Simulation summary

compound; symmetry; system; functional; result; experimental value
Sn4Te3Se; Pm-3m; -; DFT-PBE; "theoretical density 6.140 g/cc; mean nearest-neighbour distance 3.164 Å; a-axis length 6.327 Å; avg. distance from Te to its 6 NNs 3.164 Å; avg. distance from Se to its 6 NNs 3.164 Å"; -
c-boron monophosphide; -; (110) slab, 8.0 Å film; PBEsol+D3(BJ); γ_surf 2.7 J m⁻²; -
Heusler TiRu2Al; -; point defect Ga_Al, 1 in 8; PET-MAD-S 1.6 (machine-learned potential); ΔE_sub 0.4 eV; -
boron nitride; F-43m; -; hybrid DFT (HSE06); computed VBM–CBM gap 5.8 eV; band gap = 6.4 eV (cubic)